DFT results

Formula & Case & Method & Remark & Mean ICOHP of the intact back bonds to Ge, Si before the modification (surface Ge bonded to 1 H of the added atoms) [eV] & Mean ICOHP of the intact back bonds to Ge, Si after the modification (surface Ge bonded to 1 H of the added atoms) [eV] \\
\hline
Si$_{0.5}$Ge$_{0.5}$(100)-2×1 with one H per dimer atom, post-adsorption of 4.9 HCl/nm² & periodic surface cell, 1.23 nm² in area & r2SCAN+rVV10 & a rebuilt layer, which a real surface needn't reach; from a provisional projection; one random arrangement of the alloy & -5.23 & -5.41 \\